Computed values

When the (110) surface of A15 Mo3Pt [Pm-3n] is calculated with DFT-r2SCAN, the vacuum work function is 4.21 eV. We ran DFT-r2SCAN on the (110) surface of Hf4CoBi2 [I4/mcm] (no spin) and found that its vacuum work function is 4.75 eV. When Rh₂HfSn(100) surface [No. 139] is calculated with DFT-r2SCAN, the vacuum work function is 4.21 eV. We ran DFT-r2SCAN on Pd₅Se₈(100) surface [No. 216] and found that its vacuum work function is 5.31 eV.